A (100)-oriented surface of O6 Sn1 Sr2 Ti1 (space group I4/m) (11.2 Å thick film) was studied in GGA-PBEsol, where its surface energy σ equals 1.13 J/m2.